{"formula": "MgAgIn", "sg": "P-62m", "xc": "r2SCAN meta-GGA", "bare plasma frequency ωpl [eV]": 6.39, "√⟨v_F²⟩ [×10⁵ m/s]": 10.4, "product of electrical resistivity ρ and carrier mean free path λ [×10⁻¹⁶ Ω m²]": 13.1, "lowest plasma frequency ωp [eV]": 5.75, "maximum plasma frequency [eV]": 7.51, "figure of merit ρλ along the optimal transport axis [×10⁻¹⁶ Ω m²]": 9.87}
{"formula": "C24H14F12N4O8Rh2", "sg": "P-1", "xc": "r2SCAN+rVV10", "Bader volume averaged over Rh sites [Å3]": 13.0, "Bader volume averaged over C sites [Å3]": 8.2, "Bader volume averaged over O sites [Å3]": 14.8, "Bader volume averaged over N sites [Å3]": 17.7, "Bader volume averaged over H sites [Å3]": 6.6, "Bader volume averaged over F sites [Å3]": 15.2}